Calculated properties

When the reaction SiH2(NEt2)2 → C8H21N2Si* + H* (by C-H scission; SiH2(NEt2)2 = bis(diethylamino)silane) at a full inhibitor layer of butanethiol (bound by BuSH → C4H9S* + ½ H2; 5.7 per nm²), less one molecule per cell, on bare ruthenium(0001) (supercell area of 1.57 nm²) is calculated with r²SCAN+rVV10 (remark: an unconfirmed saddle), the partial charge of the reacting Ru atom at the transition state from Bader analysis is 0.14 e, the partial charge of the reacting C atom at the transition state from Bader analysis is -0.17 e and the partial charge of the reacting H atom at the transition state from Bader analysis is -0.06 e.